Computed values

At the r2SCAN on r2SCAN+rVV10 geometries level, a surface F atom (bonded to Al, and to Hf of the adsorbate; 0.2 Å below the adsorbate-free surface's top heavy atom) beside intact adsorbed HfCl4 on a-Al$_2$O$_3$ (7.2 F/nm²) (coverage 0.90 per nm²) (remark: one small patch, and a learned potential made the glass; the surface is metastable, as it has a lower form; at best metastable, as a reacted form is lower) shows a ground-state Bader charge of F of -0.84 e and a final-state Bader charge of F, including the core-hole charge of -0.04 e.